{"formula": "thermal atomic layer deposition of iridium from [Ir(C₂H₄)₂(acac)] and N₂H₄ on the Ir(100) surface", "case": "doses: 10 Pa for 2 s then 100 Pa for 10 s, with 5 s purges, acac: acetylacetonate", "xc": "a mean-field microkinetic model on RPBE//rev-vdW-DF2 (worse than guessing on published processes)", "remark": "this model missed its lab check; the precursor already loosens a ligand as it lands; the model has no sink for the precursor's carbon, so any that stays limits growth; saturation is unsure, as dense layers rebuild the surface; self-limited growth", "net growth per cycle of iridium at a deposition temperature of 400 °C [atoms/nm²]": 0.56}
{"formula": "monoclinic zirconia", "sg": "P2₁/c", "case": "Hf_Zr–Hf_Zr center, charge 0, atom: Hf with 7 O at 2.04 to 2.25 Å, part of the defect", "xc": "HSE06 ΔSCF on r2SCAN geometries", "remark": "such values missed their lab check, which had only other elements; the frozen core may make Hf's shifts 10 to 20% too large", "Hf 4f binding energy minus that of hafnium substituting for zirconium in charge state 0 [eV]": 0.00}